* adsorbed SiH3Cl on a bare monoclinic ZrO2 (-111) surface, coverage 0.75 per nm², reacted: split into SiH3 (on O) and Cl (on Zr), 1 Si-Cl bond opened: rev-vdW-DF2//r2SCAN+rVV10 (remark: not checked against measurements; other products may be lower) reactive adsorption energy E_ads vs. gas-phase adsorbate (more negative = stronger binding) -2.00 eV
* trifluoroacetylacetone (enol) adsorbed on Si(111), with one H on each top Si atom, coverage 0.87 per nm², reacted: C5H6O2F3 (with H from the surface, on Si), 1 O-H bond opened and 1 O-H bond formed: ωB97M-V//r2SCAN+rVV10 (remark: not checked against measurements; other products may be lower) reactive adsorption energy E_ads vs. gas-phase adsorbate (more negative = stronger binding) -1.67 eV
* MoCl5 adsorbed on hydroxylated β-Ga2O3(010) with 5.8 terminal OH and 5.8 bridging OH per nm², coverage 0.73 per nm², reacted: MoOCl5 (with O from the surface, on Ga): rev-vdW-DF2//r2SCAN+rVV10 (remark: not checked against measurements; other products may be lower) reactive adsorption energy E_ads vs. gas-phase adsorbate (more negative = stronger binding) -2.35 eV
* O2 adsorbate on OCH3-modified α-cristobalite SiO2(101) (OCH3: 4.9 nm⁻²), coverage 0.61 per nm², reacted: O2H (with H from the surface, on C): RPBE-D3//r2SCAN+rVV10 (remark: not checked against measurements; other products may be lower) reactive adsorption energy E_ads vs. gas-phase adsorbate (more negative = stronger binding) -1.00 eV
* H2O2 adsorbed on bare Cu(100), coverage 0.99 per nm², reacted: split into 2 × OH (on Cu), 1 O-O bond opened: rev-vdW-DF2 (remark: the same calculation in r2SCAN+rVV10 missed its lab check; other products may be lower) reactive adsorption energy E_ads vs. gas-phase adsorbate (more negative = stronger binding) -3.89 eV
* HCOOH adsorbed on fluorinated bixbyite In2O3(111) with 3.4 bridging F per nm², coverage 0.56 per nm², reacted: split into CHO2 (on In) and H (on O), 1 O-H bond opened: HSE06-D3//r2SCAN+rVV10 (remark: not checked against measurements; other products may be lower) reactive adsorption energy E_ads vs. gas-phase adsorbate (more negative = stronger binding) -1.85 eV
* XeF2 adsorbed on fluorinated bixbyite Y2O3(111) with 3.1 bridging F per nm², coverage 0.52 per nm², reacted: split into Xe (on Y) and 2 × F (on Y), 2 Xe-F bonds opened: RPBE-D3//r2SCAN+rVV10 (remark: not checked against measurements; other products may be lower) reactive adsorption energy E_ads vs. gas-phase adsorbate (more negative = stronger binding) -2.73 eV
* W(CO)6 on the aminated (001) surface of monoclinic HfO2, carrying 3.8 bridging NH2 and 3.8 bridging OH groups per nm², coverage 0.95 per nm², reacted: WC6H2NO6 (with NH2 from the surface, on Hf): HSE06-D3//r2SCAN+rVV10 (remark: not checked against measurements; the surface is metastable, as it has a lower form; other products may be lower) reactive adsorption energy E_ads vs. gas-phase adsorbate (more negative = stronger binding) -1.12 eV
* Hf(NMe2)4 adsorbed on GaN(10-10), with one F on each top Ga and one H on each top N, coverage 1.01 per nm², reacted: HfC8H25N4 (with H from the surface, on F): ωB97M-V//r2SCAN+rVV10 (remark: not checked against measurements; other products may be lower) reactive adsorption energy E_ads vs. gas-phase adsorbate (more negative = stronger binding) -2.61 eV
* atomic N adsorbed on β-Si3N4(0001) with 6.0 Cl and 6.0 NH per nm², coverage 0.67 per nm², reacted: NCl (with Cl from the surface, on Si): RPBE-D3//r2SCAN+rVV10 (remark: not checked against measurements; other products may be lower) reactive adsorption energy E_ads vs. gas-phase adsorbate (more negative = stronger binding) -1.84 eV
* Cl2 adsorbed on Si0.5Ge0.5(100), with OH on each dimer's Si and H on its Ge, on alternate sides of the row, coverage 0.82 per nm², reacted: split into Cl (on Ge) and Cl (on Si), 1 Cl-Cl bond opened: ωB97M-V//r2SCAN+rVV10 (remark: not checked against measurements; one random arrangement of the alloy; other products may be lower) reactive adsorption energy E_ads vs. gas-phase adsorbate (more negative = stronger binding) -3.83 eV
* O2 adsorbed on the clean Ru(10-10) surface, coverage 1.09 per nm², reacted: split into 2 × O (on Ru), 1 O-O bond opened: rev-vdW-DF2 (remark: the same calculation in r2SCAN+rVV10 missed its lab check; other products may be lower) reactive adsorption energy E_ads vs. gas-phase adsorbate (more negative = stronger binding) -5.79 eV
* SiH3(NiPr2) adsorbed on bare wurtzite ZnO(10-10), coverage 0.75 per nm², reacted: split into SiC6H16N (on O and Zn) and H (on Zn), 1 Si-H bond opened: HSE06-D3//r2SCAN+rVV10 (remark: not checked against measurements; other products may be lower) reactive adsorption energy E_ads vs. gas-phase adsorbate (more negative = stronger binding) -2.56 eV
* MoO2Cl2 adsorbed on bare WC(0001), ending in W, coverage 1.14 per nm², reacted: split into MoCl (on W), 2 × O (on W) and Cl (on W), 2 Mo-O and 1 Mo-Cl bonds opened: r2SCAN+rVV10 (remark: this method missed its lab check; other products may be lower) reactive adsorption energy E_ads vs. gas-phase adsorbate (more negative = stronger binding) -6.67 eV
* atomic N adsorbed on hydroxylated α-Al2O3(0001), with 5.1 terminal OH and 5.1 bridging OH per nm², coverage 0.73 per nm², reacted: NH (with H from the surface, on Al and O): HSE06-D3//r2SCAN+rVV10 (remark: not checked against measurements; other products may be lower) reactive adsorption energy E_ads vs. gas-phase adsorbate (more negative = stronger binding) -1.69 eV